Simulation summary

[HSE06 hybrid DFT] near-interface Ga dangling bond with three N back-bonds at SiO2 on both polar faces of GaN, 0.7 Å into the GaN from interface 1, the Ga face, (0001), of GaN against SiO2, total charge 0, reaction: among the atoms of Ga-H + HF, a step that breaks Ga-H and F-H and forms Ga-F, Ga-H and H-H (remark: one path at one site in one model; an end point may not be fully relaxed; the path dips below its start; not checked against measurements): EIS − [E(neutral passivated site) + E(HF, gas)] = -0.53 eV
[LAK on r2SCAN geometries] amorphous 1:3:6 indium-gallium-zinc oxide, Ga atom (bonded to 4 O; 3.67 Å from the defect) at an O vacancy with one H 2.9 Å away (charge -1; as H on metal; the missing O was bonded to 1 Ga and 3 Zn; the metals nearest to the vacant site are Zn at 1.7 Å, Ga at 1.7 Å, Zn at 1.7 Å, Zn at 2.6 Å and Zn at 2.9 Å) (remark: such values missed their lab check; a learned potential made the glass; metals trap two of the electrons, and in HSE06 such forms are almost never as stable as charge +1): ⁷¹Ga NMR quadrupolar coupling parameter C_Q = 23.6 MHz